Calculated properties

| formula | space group | case | functional | remark | result |
|---|---|---|---|---|---|
| Cu3Au-type Ni3Pt | - | (110) biaxial strain, ε = -2% | MEAM (force field) | - | strain-induced change in total energy 11.19 meV atom⁻¹; mean in-plane stress σ∥ (positive = tensile) -7.589 GPa |
| CuAuF6 | R-3 | shear strain of +4.5% between the [0001] and [11-20] directions | DFT-PBEsol | without LO-TO splitting | maximum zone-center phonon frequency (no LO-TO splitting) 559 cm⁻¹ |
| Ga2AlAg3O6 | C2/m | -1% uniaxial strain parallel to [001] | DFT-PBEsol | - | volume per atom 11.6 A^3/atom |
| Sr2BaAl | P4mm | - | DFT (LDA) | - | formation energy from the elements -0.06 eV/atom |